Task: estimate the r²SCAN result for YCo in Pnma (remark: another defect is cheaper).
Answer: formation energy E$_{f}$ of the most favorable swap defect between two different elements 3.13 eV

Task: estimate the r²SCAN result for interstitial H in WNiB in Pnma.
Answer: binding energy of a single interstitial H atom -1.13 eV, lattice volume expansion due to a single hydrogen interstitial 2.5 Å^3 and Δμ$_{tot}$ of the cell upon incorporation of a single H atom 0.00 Bohr magnetons

Task: estimate the r²SCAN result for the AlGa$_{2}$Y (20$\bar{2}$1) surface in P$\bar{3}$m1, no. 164.
Answer: electron work function 3.97 eV

Task: estimate the PBEsol result for Sr$_{2}$NaSi$_{2}$PN$_{6}$ in P2$_{1}$/c, no. 14.
Answer: density 3.88 g/cm^3 and energy above the lowest-energy combination of other phases 62 meV/atom